Simulation summary

We ran r2SCAN with HSE06 band edges on Si on O's site in rutile SnO2 in P42/mnm (with the pure elements as reservoirs) (remark: an unsure finite-size correction; not checked against measurements) and found that its defect formation enthalpy with the Fermi energy at midgap is 0.10 eV.

When H adatom on Al/Ni-terminated NiAl(110) with 4.3 N(CH3)2 per nm² preadsorbed (0.94 nm² cell) is calculated with RPBE//rev-vdW-DF2 (remark: the same calculation in rev-vdW-DF2 missed its lab check on clean surfaces), the formation energy w.r.t. H2 gas is -0.27 eV and the adsorption energy relative to that on the clean surface (positive = destabilized) is -0.09 eV.

When an O vacancy with 2 N in place of 2 O beside it (charge +5; spin moment 1 μB; 0.7 Å into the amorphous In2O3 from the interface; nearest its centre are Hf at 1.1 Å, O at 1.2 Å and N at 2.1 Å) in a stack of amorphous In2O3 capped with amorphous HfO2 is calculated with PBEsol on HSE06 geometries (remark: atoms' shifts narrowly missed their lab check; one small model of the interface; includes a wider rearrangement of the stack; an unsure alignment; atoms move off their sites; the defect has rebonded away from its first site), the initial-state contribution to the defect-induced Hf 4f binding-energy shift of an atom 1.1 Å from the defect's center is 0.27 eV, the initial-state contribution to the defect-induced O 1s binding-energy shift of an atom 1.2 Å from the defect's center is 1.13 eV, the initial-state contribution to the defect-induced O 1s binding-energy shift of an atom 2.4 Å from the defect's center is -0.11 eV, the initial-state contribution to the defect-induced O 1s binding-energy shift of an atom 2.6 Å from the defect's center is 0.27 eV, the initial-state O 1s BE shift due to the defect for the atom with the lower of 2 distinct values 2.7 Å from its center is 1.35 eV and the initial-state O 1s core-electron binding energy shift (ΔCEBE) induced by the defect on one atom lying 2.7 Å from its centre, the higher in value of 2 classes at that radius is 2.26 eV.

When the reaction Ru(tmm)(CO)3* → Ru(tmm)(CO)2* + CO* on Ru(10-15) precovered with 8.9 NH per nm² (1.69 nm² cell, tmm: trimethylenemethane) is calculated with rev-vdW-DF2, the dTS(Ru-O), breaking bond is 2.65 angstrom, the abs(ν_imag) at the TS, rigid slab is 116 1/cm, the net Bader charge of the adsorbate at the transition state is -1.17 e and the ΔZPE‡ (forward) is -0.02 eV.

We ran HSE06 ΔSCF on r2SCAN+rVV10 geometries on a surface Cu atom (bonded to O and H, and to C of the adsorbate; 0.7 Å below the adsorbate-free surface's top heavy atom) beside reacted SiH2(NHtBu)2 (split into C8H21N2Si (on Cu and O) and OH (with O from the slab, with no bond to the surface)) on clean (111)-oriented Cu2O surface (coverage 0.81 per nm²) (remark: its lab check passed, but had no case like this; another termination may be more stable; the surface is metastable, as it has a lower form; includes a rearrangement of the slab; other products may be lower; less sure for a transition metal in a compound) and found that its XPS chemical shift of Cu 2p3/2 from the substrate component is 0.36 eV.

We ran HSE06 on r2SCAN geometries on an O atom (bonded to 3 Ga at 1.83 to 2.16 Å) in amorphous Ga2O3 (defect-free, quenched sample 6) (remark: such values missed their lab check; a learned potential made the glass) and found that its ¹⁷O quadrupolar coupling constant C_Q is 4.61 MHz.

We ran HSE06 ΔSCF on r2SCAN+rVV10 geometries on an O atom (in Br2HOSn; bonded to H and Sn, and to Ga of the surface) of the adsorbed product of the step O-SnBr3* + H2O → O-SnBr2(OH)* + HBr (earlier: SnBr4 binds at O-H and loses Br as HBr) on a-InGaZnO4 with OH coverage of 6.9 nm⁻² (coverage 0.86 per nm²) (remark: not checked against measurements; one small patch, and a learned potential made the glass; the surface is metastable, as it has a lower form; the product may have lower forms) and found that its EB(O 1s) − EB(O 1s of O bonded to 2 H in gas-phase H2O) is -2.91 eV.

We ran LAK ΔSCF on r2SCAN geometries on a Zn atom (with a share of the trapped electrons; neighbours O at 1.97, 2.00 and 2.01 Å; nearest metal In at 2.65 Å; 2.88 Å from the defect) at an O vacancy holding one H (charge -1; as H on metal; the missing O was bonded to 1 Ga and 3 Zn; nearest metals Ga at 1.8 Å, Zn at 1.9 Å, Zn at 2.5 Å, Zn at 2.9 Å and Zn at 3.3 Å) in amorphous In-Ga-Zn oxide (In:Ga:Zn = 2:1:3) (remark: not checked against measurements; a learned potential made the glass; it may ionize in a larger cell; metals trap two of the electrons, and in HSE06 such forms are almost never as stable as charge +1; without the cell's charged background, about 0.2 eV higher per unit of positive charge) and found that its Zn 2p core-level binding energy shift relative to the Zn average in the defect-free film is -0.52 eV.

We ran optB88-vdW on rev-vdW-DF2 geometries on an ordered monolayer of the phosphonic acid C10H6F17O3P (R-PO(OH)2 → RPO3H* + H*, R = 1H,1H,2H,2H-perfluorodecyl, H* on a surface anion) on adsorbate-free α-Al2O3(1-102) (3.08 molecules per nm², 3 per cell) (remark: not checked against measurements; protons moved, so the layer isn't quite the equation's product) and found that its per-molecule reaction energy ΔEr (from the uncoated surface and gaseous reactant, ΔEr < 0 favorable) is -5.23 eV.

We ran RPBE on Si dangling bond with two Si and one O back bonds near the Si(001)/SiO2 interface (1.2 Å into the Si from interface 1, total charge 0, reaction: Si-Cl + H2O → Si-OH + HCl) (remark: one path at one site in one model; an end point may not be fully relaxed; not checked against measurements) and found that its ΔE‡ (forward) is 1.60 eV, its reverse reaction barrier is 0.13 eV and its ΔE = E_final − E_initial is 1.47 eV.

We ran RPBE//r2SCAN+rVV10 on the reaction O-Ge(OEt)3* + Sb(SiMe3)3 → O-Ge(OEt)2(Sb(SiMe3)2)* + SiMe3(OEt) (ligand swap with a co-reactant; following O-H* + Ge(OEt)4 → O-Ge(OEt)3* + EtOH; the grafted Ge is bonded to one O of the surface) on α-cristobalite SiO2(101) with 4.9 single silanols per nm² (1.63 nm² cell) (remark: not checked against measurements) and found that its reactant adsorption energy (negative if bound) is 0.81 eV, its reaction energy from separated reactants to separated products is -0.88 eV, its overall reaction energy at the best site found, separated reactants to separated products is -0.85 eV, its pre-desorption reaction energy, from separated reactants to adsorbed products is -0.40 eV and its energy required to desorb the gaseous product is -0.47 eV.

When H atom transfer from adsorbed CH3N(CH3)CH2CH2N to the Al-terminated Ni2Al3(10-11) surface, leaving CH3N(CH2)CH2CH2N* is calculated with optB88-vdW//rev-vdW-DF2 (remark: not checked against measurements), the reaction energy with each species adsorbed separately is -0.62 eV.

We ran r2SCAN on carbon replacing oxygen next to nitrogen replacing oxygen in polar orthorhombic hafnium(IV) oxide in Pca21 (charge 0, at a 4-fold site of O, C1 symmetry, atom: the defect's N, with 1 C and 4 Hf as neighbours) and found that its highest local vibrational mode (LVM) frequency with only this atom allowed to move is 702 1/cm, its middle principal Einstein frequency of the atom with the rest of the lattice held fixed is 654 1/cm and its single-atom vibrational frequency in the softest direction with all other atoms frozen is 372 1/cm.

When an O atom (bonded to 3 In and 1 Ga; 2.72 Å from the defect) at an O vacancy holding two H (charge 0; as two H on metals; the missing O was bonded to 4 In; nearest metals In at 2.1 Å, In at 2.2 Å, In at 2.4 Å, In at 2.6 Å and In at 3.8 Å) in amorphous In-Ga-Zn oxide (In:Ga:Zn = 3:1:1) is calculated with HSE06 on r2SCAN geometries (remark: such values missed their lab check; a learned potential made the glass; the structure isn't a minimum in HSE06), the ¹⁷O quadrupolar coupling constant C_Q is 1.66 MHz.

We ran B3LYP-D4/C-PCM on the breaking of the Al-N bond in a cluster model of AlN, AlF2(H2O)-NHAl(OH)2(H2O), on reaction with HCl in the aqueous phase (3 further explicit waters, etchant at 1 mol/L, its parts already together, a path on which the metal first binds the new group) (remark: this method missed its lab check; the metal has fewer neighbors than in many solids, so may react far more easily than its film; the metal may hold too few waters; ωB97M-V's barriers on metals are below measured ones; forms with a further bridge, which can be much lower, were left out) and found that its rise in G at 25 °C evaluated between the same two points as the ωB97M-V barrier is 56.8 kJ mol⁻¹.

When an ordered monolayer of the thiol C11H24OS (R-SH → RS* + ½ H2, R = 11-hydroxyundecyl) on Pt(111) (clean surface) is calculated with BEEF-vdW on rev-vdW-DF2 geometries (remark: not checked against measurements; a small difference, which magnifies errors), the reaction energy per additional molecule as coverage goes from 3.75 to 4.28 nm⁻² (negative if favourable) is -1.5 eV and the reaction energy per additional molecule as coverage goes from 4.28 to 5.00 nm⁻² (negative if favourable) is 0.0 eV.

When tungsten replacing zinc in Zn2SnO4 (dizinc stannate) in P4122 (on the 4a site with 6 O neighbours at a mean 2.13 Å) is calculated with G0W0 from r2SCAN + r2SCAN relaxation energies (remark: a lower state may be missing; spin-orbit coupling matters here, and is left out; less sure for a partly filled d or f shell; an unsure finite-size correction; the host's gap may be too narrow; not converged with the cell's size; not checked against measurements), the (3+/4+) level relative to the valence band maximum is 1.56 eV.

We ran optB88-vdW//rev-vdW-DF2 on the dissociation of adsorbed HCOOH into COOH* and H* on Ir(211) bearing 1.6 hexafluoroacetylacetonate per nm² (1.82 nm² cell, hfac: hexafluoroacetylacetonate) (remark: the same calculation in rev-vdW-DF2 missed its lab check on clean surfaces' barriers; the barrier may be too high, as the path starts above the reactants' lowest state; the path may rise further; only an estimate, as no saddle converged) and found that its reaction barrier measured from the adsorbed reactant is 0.53 eV and its reverse activation barrier from the separately adsorbed products is 1.29 eV.

We ran RPBE on lattice diffusion of In in Cu (remark: the same calculation in r2SCAN missed its lab check) and found that its vacancy-mediated migration barrier of substitutional In on Cu sites, as an In–vacancy pair is 0.71 eV.

We ran HSE06 on nitrogen replacing oxygen next to phosphorus replacing silicon in HfSiO4 (hafnium(IV) silicate) in I41/amd (in its lowest form at each charge) (remark: the supercell may bias an open shell's anisotropy; not checked against measurements) and found that its CTL (+1/0) referenced to the valence band edge, cell volume changed hydrostatically by -1.5% is 1.678 eV, its CTL (+1/0) referenced to the valence band edge, cell volume changed hydrostatically by +1.5% is 1.723 eV, its defect level E(+1/0) − Ev, (001) biaxial strain of -2% is 1.660 eV, its defect level E(+1/0) − Ev, (001) biaxial strain of +2% is 1.718 eV, its CTL (+1/0) from the valence band edge at -1% strain, [100] uniaxial loading, most favourable orientation is 1.704 eV and its CTL (+1/0) from the valence band edge at +1% strain, [100] uniaxial loading, most favourable orientation is 1.718 eV.

When the surface reaction SiHBr_ads → SiBr_ads + H_ads on tetragonal MoSi2(110) terminated by both Mo and Si atoms is calculated with harmonic transition-state theory on r2SCAN+rVV10//rev-vdW-DF2 (remark: the same calculation in rev-vdW-DF2 missed its lab check on barriers; only an estimate, as no saddle converged), the log10(k1/s⁻¹), forward step, T = 200 °C is 6.7, the log10(k1/s⁻¹), forward step, T = 300 °C is 7.8, the log10(k1/s⁻¹), forward step, T = 400 °C is 8.6 and the log10(k_rev/s⁻¹) at 300 °C, per site at unit coverages is 8.1.

We ran rev-vdW-DF2 on adsorbed CH3 on Mo(321) with preadsorbed I at 6.3 atoms/nm² (1.11 nm² cell) and found that its d(C_ads–Mo_surf), shortest is 2.30 angstrom, its d(H_ads–Mo_surf), shortest is 2.14 angstrom and its longest C-H bond length in the adsorbate is 1.13 angstrom.

When vanadium (V, which isn't a vacancy) on Si's site next to interstitial C in 4H-SiC in P63mc (4H polytype, charge +2, spin 1/2, on the quasi-cubic site of Si, about Cs symmetry, nucleus: Si with 4 C at 1.87 to 1.90 Å, 4.09 Å from the atom with the most spin, mean of 2 alike) is calculated with HSE06 (remark: the isotropic part lacks core polarization), the ²⁹Si Fermi contact term is -10.9 MHz and the axial spin-dipolar term b of the ²⁹Si A-tensor (A∥ = a_iso + 2b) is -2.23 MHz.

When an In atom (neighbours O at 2.16, 2.17, 2.20, 2.27, 2.33 and 2.33 Å; nearest metal In at 3.31 Å; 2.8 Å from the defect) at interstitial H (charge +1; as a hydroxyl; nearest metals In at 2.7 Å, In at 2.7 Å, In at 2.8 Å, Ga at 3.1 Å and In at 3.5 Å) in amorphous InGaO_x (In/Ga = 3/1) is calculated with r2SCAN (remark: such values missed their lab check, which had only other elements; a learned potential made the glass), the C_Q(¹¹⁵In) is 160 MHz and the η (EFG) is 0.50.